Simulation summary

1. α-Al2O3, Ir_Al, charge +1, spin 1/2, about C3 symmetry: r2SCAN on HSE06 geometries combined contribution of all aluminum atoms to the net spin magnetisation 0.01 electrons, combined contribution of all iridium atoms to the net spin magnetisation 0.67 electrons, combined contribution of all oxygen atoms to the net spin magnetisation 0.32 electrons
2. AlN, Hf_Al–O_N, charge +1, spin 1/2, about C1 symmetry: HSE combined contribution of all aluminum atoms to the net spin magnetisation 0.32 electrons, combined contribution of all hafnium atoms to the net spin magnetisation 0.35 electrons, combined contribution of all nitrogen atoms to the net spin magnetisation 0.24 electrons, combined contribution of all oxygen atoms to the net spin magnetisation 0.09 electrons